Calculated properties

* GaN(0001)A (P63mc)/WSe2(0001) (P63/mmc) stack: r2SCAN+rVV10 ideal work of separation 0.61 J/m^2, shortest nearest-neighbor distance across the interface 2.82 angstrom, interfacial dipole 0.46 eV
* CaZn2P2(0001) (P-3m1)/InSe(0001) (P63/mmc) stack: r2SCAN+rVV10 ideal work of separation 0.45 J/m^2, shortest nearest-neighbor distance across the interface 2.75 angstrom, interfacial dipole 0.55 eV
* C2/m CuAl(001) on Pm-3m SrTiO3(100): r2SCAN+rVV10 (remark: this method failed a lab check: work of separation) ideal work of separation 2.19 J/m^2
* P63/mmc WB2(0001) on C2/m BiSe2(10-1): r2SCAN+rVV10 (remark: this method failed a lab check: work of separation) ideal work of separation 3.39 J/m^2
* ScSb(100) (Fm-3m)/Cu2SnTe3(010) (Imm2) stack: r2SCAN+rVV10 ideal work of separation 0.44 J/m^2, shortest nearest-neighbor distance across the interface 2.62 angstrom, contact potential difference Φ(film) − Φ(substrate) -0.24 eV
* GeO2(110) (P42/mnm)/AgCoO2(10-10) (P63/mmc) stack: r2SCAN+rVV10 ideal work of separation 0.48 J/m^2, shortest nearest-neighbor distance across the interface 2.54 angstrom, interfacial dipole 0.47 eV
* Ag(001) on NiSi2(111) (fluorite structure): r2SCAN+rVV10 ideal work of separation 2.01 J/m^2, W_adh (upper limit 2 × metal surface energy) 2.01 J/m^2, wetting angle 56 deg, film–substrate separation 1.98 angstrom
* P42/mnm IrO2(100) on Pm-3m YAg(110): r2SCAN+rVV10 ideal work of separation 4.41 J/m^2, shortest nearest-neighbor distance across the interface 2.06 angstrom, contact potential difference Φ(film) − Φ(substrate) 2.71 eV
* Fm-3m TaN(100) on I-42d CuAlSe2(110): r2SCAN+rVV10 (remark: this method failed a lab check: work of separation) ideal work of separation 1.15 J/m^2
* Si3N4(11-20) (P63/m)/BaMoO4(101) (I41/a) stack: r2SCAN+rVV10 ideal work of separation 2.22 J/m^2, shortest nearest-neighbor distance across the interface 1.63 angstrom, interfacial dipole 2.27 eV
* TiAl(101) deposited on rhombohedral oxyfluoride-type YOF(0001): r2SCAN+rVV10 (remark: this method failed a lab check: a work of adhesion's change between two substrates) ideal work of separation 0.54 J/m^2, W_adh (upper limit 2 × metal surface energy) 0.54 J/m^2, wetting angle 137 deg
* NbAs2(001) (C2/m)/Te(10-10) (P3121) stack: r2SCAN+rVV10 (remark: this method failed a lab check: work of separation) ideal work of separation 2.33 J/m^2